We ran DFT (r2SCAN) on InAlAs2 covered by a-Si0.9Sc0.1O1.95 (remark: a learned potential made the glass; this method failed its lab check) and found that its density of the dielectric is 2.341 g/cm³ and its gate dielectric optical permittivity ε_opt is 2.259.
We ran DFT (r2SCAN) on 4H-SiC covered by a-Zr0.6Y0.4O1.8 (remark: a learned potential made the glass) and found that its density of the dielectric is 5.144 g/cm³ and its gate dielectric optical permittivity ε_opt is 4.191.
We ran DFT (r2SCAN) on Si covered by a-Ta0.9La0.1O2.4 (remark: a learned potential made the glass; this method failed its lab check) and found that its density of the dielectric is 7.070 g/cm³ and its gate dielectric optical permittivity ε_opt is 4.065.
When amorphous Si0.8Al0.2O1.9 on 4H-SiC is calculated with DFT (r2SCAN) (remark: a learned potential made the glass), the density of the dielectric is 2.261 g/cm³ and the gate dielectric optical permittivity ε_opt is 2.173.
We ran DFT (r2SCAN) on GaN covered by a-P0.7Ga0.3O2.2 (remark: a learned potential made the glass) and found that its density of the dielectric is 2.578 g/cm³ and its gate dielectric optical permittivity ε_opt is 2.176.
When GaN covered by a-Ta0.6Si0.4O1.67N0.42 is calculated with DFT (r2SCAN) (remark: a learned potential made the glass), the density of the dielectric is 5.532 g/cm³ and the gate dielectric optical permittivity ε_opt is 3.755.
We ran DFT (r2SCAN) on Si covered by a-LaScO3 (remark: a learned potential made the glass; this method failed its lab check) and found that its density of the dielectric is 5.050 g/cm³ and its gate dielectric optical permittivity ε_opt is 4.164.
We ran DFT (r2SCAN) on 4H-SiC covered by a-Ca0.6Si0.4O1.4 (remark: a learned potential made the glass) and found that its density of the dielectric is 2.735 g/cm³ and its gate dielectric optical permittivity ε_opt is 2.666.